Calculated properties

With DFT-r2SCAN, we obtain for As1 Ga3 P2 (No. 119) (biaxial ε_∥ = -3%, (001) plane) (remark: without LO-TO splitting) a top optical phonon of 390 cm-1. With PET-OMAD-S+D3(BJ) (machine-learned potential), we obtain for Ag1 Mg1 Rb1 Te2 (No. 119) (remark: without LO-TO splitting) a top optical phonon of 266 cm-1.